splitting of Si(OSiH3)2(CH3)–OSiH3 (a cluster mimicking low-k organosilica) at the Si–O bond by F⁻ in water, associative attack at 1 molar etchant, with 3 more water molecules included explicitly | ωB97M-V/SMD//B3LYP-D4 (remark: this method missed its lab check) | electronic energy of the pre-reaction complex with respect to the separated reactants: -32.4 kJ/mol | electronic energy of the first transition state (Si-F bond formation) relative to the separated reactants: -23.9 kJ/mol | electronic energy of INT (adduct) relative to infinitely separated reactants: -33.9 kJ/mol | electronic energy of the second transition state (Si–O bond breaking) with respect to the isolated reactants: -0.4 kJ/mol | E_el(product complex) − E_el(separated reactants): -5.3 kJ/mol
the gas-phase dissociative electron attachment e⁻ + SiH(OMe) → SiH + OCH3⁻ | CCSD(T)//ωB97X-D3(BJ) (remark: not checked against measurements) | thermodynamic threshold energy at 0 K: 3.14 eV
freestanding HfO2 membrane with (111) faces and 5 cation layers, derived from the centrosymmetric Pbcn polymorph, 1 adsorbed HF per face per 48 Å² surface unit cell, indices based on a 4.9 × 5.7 × 5.2 Å unit cell | LDA on r2SCAN+rVV10 geometries (remark: not checked against measurements) | γ_surf (mean of both faces, relative to the crystal and free HF at 0 K): 0.66 J m⁻² | relative energy ΔE taking the bulk m-phase (P21/c) and isolated HF at 0 K as zero: 381.7 meV per cation | bulk energy difference ΔE, parent phase minus monoclinic (P21/c) phase: 184.9 meV per cation | adsorption energy per HF relative to the bare film (negative if favorable): -2.752 eV
Cl-terminated Si(100)-(2×1) (one Cl per dimer atom), etch step (*Si)2(*SiCl)SiCl + MeOH(g) → (*Si)2(*SiCl)Si(OCH3) + HCl(g) (MeOH replacing Cl), 1.18 nm² surface cell | rev-vdW-DF2//r2SCAN+rVV10 (remark: not checked against measurements) | energy of adsorption before reaction (negative = favourable): -0.18 eV | net energy change from isolated reactants to isolated products: 0.05 eV | final-state energy relative to the separated reactants (products still adsorbed): 0.05 eV | desorption energy of the gas-phase product: 0.00 eV
beta-carborundum, Ge incorporated on the C sublattice, defect conc. 1E20/cm³, charge 0 | HSE06 (partly with r2SCAN force constants) + T-matrix and Boltzmann transport (remark: the same calculation in r2SCAN missed its lab check; may not be converged in the phonon mesh) | κ_L at 200 K: 316 W m-1 K-1 | κ_L at 400 K: 178 W m-1 K-1 | κ_L at 600 K: 128 W m-1 K-1
one Ga atom filling a single Rh vacancy 0.2 Å beneath the Al/Rh-terminated (110) facet of RhAl | rev-vdW-DF2 | height h of Ga above the top atoms of the bare surface: 0.38 Å | Δr(Ga) relative to the lattice site: 0.57 Å | Ga–Al NN distance: 2.73 Å | Ga–Rh NN distance: 2.82 Å | atoms-in-molecules (AIM) charge of gallium: -0.23 e | maximum displacement of the host atoms: 0.22 Å
wurtzite aluminium nitride, P interstitial defect, charge state -1, free-carrier scattering neglected, directionally averaged | r2SCAN + T-matrix and Boltzmann transport (remark: this method missed its lab check on dopants that give free carriers; the defect's scattering is probably a little low; rough, as it's largely extrapolated to long waves) | κ_L at 300 K with 1 × 10²¹ defects/cm³: 23.9 W m-1 K-1
β-Si3N4 (0001) with surface densities of 6.0 nm⁻² for NH2 and 6.0 nm⁻² for NH, Cl atom (in Cl2Si; bonded to Si; one of 2 alike) of the adsorbed product of the step N-SiCl3* + H → N-SiCl2* + HCl (earlier: SiCl4 binds at N-H and loses Cl as HCl), at a coverage of 0.67/nm² | PBEsol ΔSCF on r2SCAN+rVV10 geometries (remark: its lab check passed, but had no case like this; the product may have lower forms) | Cl 2p3/2 core ionization energy (relative to the vacuum level of the surface with no adsorbate, calibrated using one experimental peak): 203.92 eV
a 2-atom Sb cluster on bare TiN(100), lowest form found, unreacted with the surface | r2SCAN+rVV10 (remark: this method missed its lab check) | binding energy per atom relative to isolated adatoms (positive = bound): -0.14 eV | ΔE for detaching one adatom to infinite separation on the surface: -0.28 eV | mean adsorption energy per atom relative to free atoms (positive = exothermic): 2.54 eV
reaction cyclo[C(CF3)CHC(CF3)OSiHO]* → SiHOC(CF3)(CHC(CF3)(O))* on Cu(111) | harmonic transition-state theory on optB88-vdW//rev-vdW-DF2 (remark: the same calculation in rev-vdW-DF2 missed its lab check on barriers) | log10(k_f/s⁻¹) at 200 °C: 2.0 | log10(k_f/s⁻¹) at 300 °C: 3.9 | log10(k_f/s⁻¹) at 400 °C: 5.3 | common logarithm of the rate constant of the back reaction in s⁻¹ at 300 °C: 12.3
adsorbate-free Ru(0001), band of the symmetric Ru-O stretch of OH bonded to three Ru (mixed with the skeletal bend at Ru bonded to O and 9 Ru; one mode per cell) at the reacting site after the step H2O → OH* + H* (H2O dissociates at a bond to H), cell area 1.0 nm² | rev-vdW-DF2 (remark: such values missed their lab check in r2SCAN+rVV10; the product may have lower forms) | vibrational frequency in the harmonic approximation: 437 cm-1
the first transition state in the aqueous cleavage of the P-O bond of PO(OH)2-OSi(OH)3 (a cluster model of phosphosilicate glass) by acid hydrolysis with H3O⁺, 3 further explicit waters, etchant at 1 mol/L, associative path; at this point: P-O forms and H transfer | ωB97M-V/SMD//B3LYP-D4 | Wiberg bond index of the P–O bond to the leaving group: 0.79 | charge of the central P in Knizia's intrinsic atomic orbital scheme: 2.25 e | IAO partial charge of the leaving oxygen atom: -0.96 e | bond order (Wiberg) of the nascent P–O bond: 0.45
SiBr3N(CH3)2(ads) on Si-terminated WSi2(112), tetragonal phase | rev-vdW-DF2 (remark: this method missed its lab check on binding energies) | Gibbs adsorption energy within the harmonic approximation at 200 °C and 10 Pa: 0.47 eV | Gibbs adsorption energy within the harmonic approximation at 300 °C and 10 Pa: 0.77 eV | Gibbs adsorption energy within the harmonic approximation at 400 °C and 10 Pa: 1.07 eV
MoCl5 on W(110) precovered with 0.5 ML O in threefold hollow sites, (2×1) cell, coverage 0.88 per nm², reacted: split into MoCl4 (on O and W) and Cl (on W), 1 Mo-Cl bond opened | r2SCAN+rVV10 (remark: not checked against measurements; other products may be lower) | adsorption energy of the reacted state relative to the gas-phase molecule (negative if exothermic): -3.97 eV
B-Ta2O5 (C2/c), B on Ta's site, with the pure elements as reservoirs | HSE06 (remark: a hybrid suits this metal reservoir poorly; not checked against measurements) | midgap formation energy: 5.19 eV | defect charge state q (E_F at midgap): -2 e | defect formation energy at the valence band maximum (q = -2): 9.95 eV
lithium metaniobate (LiNbO3) (#161), structure type LiNbO3, shear plane (01-12), shear direction [01-1-1], other σ_ij = 0 | r2SCAN | τ_true at shear strain γ = 15.8%: 10.1 GPa | τ_true at shear strain γ = 16.6%: 9.96 GPa
Al(C2H5)3F* decomposition to Al(C2H5)2F* + C2H5* on an Al-terminated γ-TiAl(110) slab | rev-vdW-DF2 | d_TS(Al-C), breaking bond: 2.11 Å | modulus of the imaginary harmonic frequency of the transition structure on a rigid slab: 23 cm-1 | net Bader charge on the adsorbate in the activated complex: -1.05 e | zero-point energy correction to the forward activation energy: 0.00 eV
amorphous indium-zinc oxide (1:3 In:Zn), Zn atom (bonded to 4 O; 3.13 Å from the defect) at an O vacancy (charge 0; the missing O was bonded to 2 In and 2 Zn; nearest metals In at 1.7 Å, Zn at 2.3 Å, In at 2.5 Å, Zn at 2.6 Å and Zn at 3.1 Å) | r2SCAN (remark: such values missed their lab check; a learned potential made the glass; it may ionize in a larger cell; includes a lasting rearrangement of the glass) | ⁶⁷Zn quadrupolar coupling constant C_Q: 22.5 MHz | EFG tensor asymmetry: 0.79
the gas-phase dissociative ionization e⁻ + RuOBr4 → RuOBr3⁺ + Br + 2 e⁻ | ωB97M-V//ωB97X-D3(BJ) (remark: not checked against measurements) | thermodynamic threshold energy at 0 K: 10.45 eV
amorphous In-Ga-Zn oxide (In:Ga:Zn = 5:1:3), O atom (bonded to 1 In, 1 Ga and 2 Zn; 3.79 Å from the defect) at interstitial H (charge -1; as a hydroxyl; nearest metals Ga at 2.4 Å, In at 2.4 Å, In at 2.7 Å, Ga at 2.9 Å and In at 2.9 Å) | LAK on r2SCAN geometries (remark: such values missed their lab check; a learned potential made the glass; the structure isn't a minimum in HSE06; metals trap two of the electrons, and in HSE06 such forms are almost never as stable as charge +1; includes a lasting rearrangement of the glass) | oxygen-17 quadrupolar coupling C_Q: 2.46 MHz
polar orthorhombic (Pca21) ZrO2 with Y on 6.25% of the cation sites, Gd on 6.25% of the cation sites and compensating vacancies on 3.12% of the O sites, stress-free, one quasi-random Zr28Y2Gd2O62 cell | HSE06 on r2SCAN+rVV10 geometries (remark: not checked against measurements; a more distorted form of the stress-free polar phase is lower; 4f levels left out) | calculated energy gap (counting any defect levels): 4.99 eV
m-zirconium(IV) oxide, vacant O site, charge -1, spin 1/2, on the O site with 4 Zr at a mean 2.21 Å, about C1 symmetry, nucleus: Zr with 7 O at 2.05 to 2.29 Å, 5.81 Å from the atom with the most spin | HSE06 (remark: hardly checked against measurements for such a metal; the orbital term is left out, and may be large; the isotropic part lacks core polarization) | b(⁹¹Zr) (axial hf coupling, A∥ = a + 2b): 0.58 MHz
zinc-blende gallium monophosphide, Co incorporated on the Ga sublattice | r2SCAN | QTAIM charge of the Co atom with the defect in the +2 charge state: 0.36 e | QTAIM charge of the Co atom with the defect in the 0 charge state: 0.56 e | QTAIM charge of the Co atom with the defect in the -1 charge state: 0.59 e | QTAIM charge of the Co atom with the defect in the -2 charge state: 0.40 e
silicon dangling bond back-bonded to three oxygen atoms near the interface of SiO2 with Si0.75Ge0.25(001) coherently strained to Si, 3.6 Å into the amorphous SiO2 from interface 2, total charge 0, reaction: Si-Cl + H2O → Si-OH + HCl | r2SCAN (remark: one path at one site in one model; not checked against measurements) | transition-state energy relative to the isolated neutral passivated site and gas-phase H2O: 1.00 eV | E_final − [E(isolated neutral passivated site) + E(H2O, gas)]: -0.34 eV